Computed values

We ran r2SCAN on LaCrO3 [Pnma] and found that its hole effective mass in the heaviest direction is 6.35 m_e, its energy separation to the next band at the valence band maximum is 0.00 eV, its closest approach in energy of the next band to the lowest conduction band in the vicinity of the CBM is 0.00 eV, its minimum splitting between the top two valence bands near the VBM is 0.00 eV, its energy of the lowest opposite-spin conduction state above the conduction band minimum is 0.00 eV and its energy separation between the VBM and the opposite-spin valence band edge is 0.00 eV.
When Ca₂SrBaTe₄ [P6₃/mmc, No. 194] is calculated with r²SCAN+rVV10, the hole effective mass in the heaviest direction is 0.93 m_e, the energy separation to the next band at the valence band maximum is 0.20 eV, the closest approach in energy of the next band to the lowest conduction band in the vicinity of the CBM is 0.00 eV and the minimum splitting between the top two valence bands near the VBM is 0.10 eV.
We ran r²SCAN+rVV10 on Sc₂YSe₃Cl₃ [Pmmn, No. 59] (remark: or more) and found that its hole effective mass in the heaviest direction is 50 m_e.
When chalcopyrite ZnSiAs₂ is calculated with r²SCAN+rVV10, the hole effective mass in the heaviest direction is 0.39 m_e, the energy separation to the next band at the valence band maximum is 0.13 eV, the closest approach in energy of the next band to the lowest conduction band in the vicinity of the CBM is 0.16 eV and the minimum splitting between the top two valence bands near the VBM is 0.06 eV.
When Mn2SnSeS3 [Amm2] is calculated with r²SCAN+rVV10, the hole effective mass in the heaviest direction is 1.35 m_e, the energy separation to the next band at the valence band maximum is 0.16 eV, the closest approach in energy of the next band to the lowest conduction band in the vicinity of the CBM is 1.88 eV and the minimum splitting between the top two valence bands near the VBM is 0.07 eV.
When TlCrO3 [Pnma] is calculated with r2SCAN, the hole effective mass in the heaviest direction is 8.07 m_e, the energy separation to the next band at the valence band maximum is 0.06 eV, the closest approach in energy of the next band to the lowest conduction band in the vicinity of the CBM is 1.65 eV, the minimum splitting between the top two valence bands near the VBM is 0.00 eV, the energy of the lowest opposite-spin conduction state above the conduction band minimum is 0.00 eV and the energy separation between the VBM and the opposite-spin valence band edge is 0.00 eV.
When PbCaBr₄ [P2₁/c, No. 14] is calculated with r2SCAN, the hole effective mass in the heaviest direction is 2.17 m_e, the energy separation to the next band at the valence band maximum is 0.46 eV, the closest approach in energy of the next band to the lowest conduction band in the vicinity of the CBM is 0.09 eV, the minimum splitting between the top two valence bands near the VBM is 0.36 eV, the r2SCAN mean effective mass m* of the heavier carrier type is 0.99 m_e and the ⟨m*⟩(heavier carrier)/⟨m*⟩(lighter carrier) in r2SCAN is 1.18.
When GaGeSe [P6₃mc, No. 186] is calculated with r²SCAN+rVV10, the hole effective mass in the heaviest direction is 0.42 m_e, the energy separation to the next band at the valence band maximum is 0.03 eV, the closest approach in energy of the next band to the lowest conduction band in the vicinity of the CBM is 0.53 eV, the minimum splitting between the top two valence bands near the VBM is 0.00 eV, the energy of the lowest opposite-spin conduction state above the conduction band minimum is 0.00 eV and the energy separation between the VBM and the opposite-spin valence band edge is 0.00 eV.